{"compound": "rock-salt ThAs", "method": "r2SCAN+rVV10", "reflectance dip wavelength [nm]": 660, "reflectivity at the dip wavelength [%]": 18}